Calculated properties

L12 AuNi₃ was studied in DFT (LDA) (remark: doubtful), where its net magnetic moment equals 0.35 μB/atom. As measured, Ni0.75Au0.25 (alloy, Fm-3m) has a saturation moment per atom of 0.32 μB (quenched solid solution, from saturation magnetisation extrapolated to 0 K).

Within DFT-PBE, iron (Fe) (space group I4/mmm, tetragonal) (+0.8% strain applied along the [100] axis) is found to have a net magnetic moment of 0.00 μB/atom. Experiment gives Fe (bct, I4/mmm) a saturation moment per atom of 2.2 μB (40 K, 0.8 nm film on MgO(001), Au capped, polarised neutron reflection).

CrNbS4 (space group Cmmm) (spins ferromagnetic) was studied in DFT-PBEsol, where its net magnetic moment equals 0.41 μB/atom.

Within PBE+D3(BJ), VSeTe (space group P6̄m2, hexagonal) (lattice fixed to that of MoSeTe) is found to have a net magnetic moment of 0.31 μB/atom.